Computed values

## GaN (0001)A [P6_3mc] covered by CoSi2 (111) [Fm-3m]
r²SCAN+rVV10 results
smallest cross-interface atomic separation: 1.83 Å
interfacial dipole: 1.85 eV

## BeO (10-10) [P6_3mc] covered by TiN (100) [Fm-3m]
r²SCAN+rVV10 results
smallest cross-interface atomic separation: 2.02 Å
interfacial dipole: -0.517 eV

## Fm-3m Yb(100) on I41/a BaMoO4(112), fit 2
r²SCAN+rVV10 results
smallest cross-interface atomic separation: 2.15 Å
interfacial dipole: -0.528 eV

## InPS4 (100) [I-4] covered by PdTe2 (0001) [P-3m1]
r²SCAN+rVV10 results
smallest cross-interface atomic separation: 2.84 Å
interfacial dipole: -0.660 eV

## Sc2S3 (001) [Fddd] covered by ZrSi2 (021) [Cmcm], fit 2
r²SCAN+rVV10 results
smallest cross-interface atomic separation: 2.25 Å
interfacial dipole: 0.594 eV

## Fm-3m Cu(111) on R-3 Te4O9(0001)
r²SCAN+rVV10 results
smallest cross-interface atomic separation: 2.07 Å
interfacial dipole: 0.606 eV

## P63/mmc Ti(10-11) on Cmc21 BaMgF4(010)
r²SCAN+rVV10 results
smallest cross-interface atomic separation: 2.08 Å
interfacial dipole: 1.82 eV

## InGaAs2 (112) [P-4m2] [zincblende (110)] covered by Al (100) [Fm-3m]
r²SCAN+rVV10 results
smallest cross-interface atomic separation: 2.48 Å
interfacial dipole: -0.0303 eV